DFT results

When the (10-10) surface of BiGaTeO6 [P312] (ending in BiO2 over Te, from the bulk band edges) is calculated with HSE06, the ionization potential (IP) is 6.3 eV.
When a neutral O-site vacancy (V_O) in rhombohedral tellurium trioxide (TeO3) [R-3c] (O-rich conditions) is calculated with r²SCAN, the formation energy is 2.5 eV.